DFT results

[rev-vdW-DF2] O_Ir in IrSi(011) (Si-terminated, site depth 3.5 Å), oxygen atom shifts off its nominal site on relaxing, crystal axes b < a < c (remark: this method missed its lab check on pure metals): substitution energy (O taken from gaseous H2O minus H2, Ir returned to solid Ir) = 1.79 eV
[transition-state theory on rev-vdW-DF2//r2SCAN+rVV10] methylated amorphous SiO2 (a model of SiOCH), with 2.8 Si-CH3 and 1.4 OH per nm², carrying the product of O-H* + Ru(tmm)(CO)3 → O-Ru(CO)3(tmm·H)*, reaction Ru(CO)3(tmm·H)* + H2 → RuH(CO)3* + tmm·H2, 1.45 nm² supercell, gas pressure 10 Pa (remark: not checked against measurements; one patch of a glass that a learned potential made; the precursor's own reaction is doubtful; the slab may have a lower form): log10 of the net rate per site in s⁻¹, ignoring competing reactions (150 °C) = -10.8, log10 of the net rate per site in s⁻¹, ignoring competing reactions (250 °C) = -8.2, log10 of the net rate per site in s⁻¹, ignoring competing reactions (350 °C) = -6.4, log10 of the net rate per site in s⁻¹, ignoring competing reactions (450 °C) = -5.1
[PBE0-D3(BJ)//ωB97X-D3(BJ)] the gas-phase dissociative electron attachment e⁻ + HfCl3(OSiH3) → HfCl3 + SiH3O⁻ (remark: not checked against measurements): thermochemical threshold energy at 0 K = 2.87 eV
[HSE06] gallium on the indium site with added hydrogen near the interface of a-HfO2 on a-In2O3, 3.1 Å from interface 1 on the amorphous In2O3 side (remark: one site in one model; one charge is only metastable; the glass itself may hold the carrier; this method missed its lab check): transition level above valence band of amorphous In2O3 (+3/+2) = 2.13 eV
[HISS] monoclinic Ga2O3, arsenic substitutional on oxygen, 4-fold Ga-coordinated O site, mean distance 2.01 Å, total magnetic moment 0 μB for q = +5 and 1 μB for q = +4 (remark: it has rearranged away from the named sites; the same atoms are lower as another defect; one charge is never the lowest (negative U); an unsure charge correction; the host also self-traps holes; such barriers missed their lab check, and real ones can be far lower): classical capture barrier from the configuration-coordinate curves (hole capture at charge +4) = 0.14 eV
[PW6B95-D3(BJ)//ωB97X-D3(BJ)] gas-phase reaction HfCpCl3 + Si(NH2)3 → HfCpCl2 + SiCl(NH2)3, second reactant: a molecular model of a K centre, which is a threefold Si with an unpaired electron; surface modeled: silicon nitride (remark: not checked against measurements; strong spin-orbit coupling is left out): reaction enthalpy at 298 K = -7.8 kJ/mol
[r2SCAN+rVV10 on rescaled rev-vdW-DF2 geometries] B in place of one Ru atom 0.8 Å below the stepped Ru(10-15) surface (remark: the same calculation in rev-vdW-DF2 missed its lab check on pure metals): substitution energy (B taken from gaseous BH3 minus 3/2 H2, Ru returned to solid Ru) = -0.40 eV, segregation energy (from the like site 3.9 Å deep, negative if this site is favored) = -1.41 eV
[LAK on r2SCAN geometries] melt-quenched amorphous InGaZnO4 (quench rate 270 K/ps), In atom (bonded to 6 O; to 5 O without the defect; 2.74 Å from the defect) at interstitial H (charge +1; as a hydroxyl; nearest metals In at 2.7 Å, Zn at 2.8 Å, In at 2.8 Å, In at 3.1 Å and In at 3.1 Å) (remark: such values missed their lab check, which had only other elements; a learned potential made the glass; includes a lasting rearrangement of the glass): quadrupole coupling C_Q of ¹¹⁵In = 246 MHz
[HSE06 on r2SCAN geometries] amorphous In-Ga-Zn-O (In:Ga:Zn = 3:1:2), In atom (neighbours O at 2.13, 2.17, 2.20, 2.20, 2.26 and 2.27 Å; nearest metal Zn at 3.18 Å; 4.9 Å from the defect) at an O vacancy holding one H (charge 0; as H on metal; the missing O was bonded to 3 In; nearest metals In at 2.0 Å, In at 2.2 Å, In at 2.4 Å, Zn at 3.4 Å and Zn at 3.5 Å) (remark: a learned potential made the glass; it may ionize in a larger cell; this form is never the stable one in HSE06): net s spin on the atom (in its PAW sphere) = 0.003 electrons, net p spin on the atom (in its PAW sphere) = 0.000 electrons, net d spin on the atom (in its PAW sphere) = 0.000 electrons
[rev-vdW-DF2 + harmonic transition-state theory] N diffusion into the Si-terminated TaSi2(10-12) surface, N areal density 1.0 nm⁻², from the energetically preferred site in the top 2.15 Å to that 2.15–4.3 Å below the surface (remark: not checked against measurements; rough, as the saddle is mainly a motion of other atoms; the saddle leads to a state with a displaced host atom): log10 of the rate constant in s⁻¹ (200 °C) = -0.8, log10 of the rate constant in s⁻¹ (300 °C) = 1.6, log10 of the rate constant in s⁻¹ (400 °C) = 3.4
[r2SCAN + Boltzmann transport with a constant mean free path] CeCo4B4-type LuRh4B4, at the r2SCAN equilibrium geometry (remark: this method missed its lab check): ordinary weak-field Hall coefficient at 295 K (negative if electron-like) (field along a) = -0.378 ×10⁻¹⁰ m³/C, ordinary weak-field Hall coefficient at 295 K (negative if electron-like) (field along c) = -2.97 ×10⁻¹⁰ m³/C, ordinary weak-field Hall coefficient at 295 K (negative if electron-like) (averaged over directions) = -1.24 ×10⁻¹⁰ m³/C
[PBEsol] antipolar orthorhombic (Pbca) Hf0.5Zr0.5O2 with Al on 6.25% of the cation sites and compensating vacancies on 1.56% of the O sites, clamped to the polar phase's (001) plane at -1% biaxial strain, in its own lowest orientation, one quasi-random Hf15Zr15Al2O63 cell (remark: not checked against measurements): energy relative to the polar Pca21 film = -5.2 meV per formula unit